{"compound": "AlIn3SnO8", "space_group": "Cm, monoclinic", "method": "DFT (LDA)", "remark": "doubtful: it includes the strain energy of another functional's geometry", "energy of mixing from In4SnO8 and Al4SnO8 in the C2/m structure [meV/atom]": 9.905}